Computed values

Q: What does PBE+D3 give for triclinic Ag1 C1 Li1 O3 [P1, No. 1] (ordered P1 structure with 50% unlike-atom pairs) (remark: doubtful: it includes the strain energy of another functional's geometry)?
A: The energy difference ΔE with respect to the P21 arrangement having 67% dissimilar-atom pairs is 12.92 meV per atom.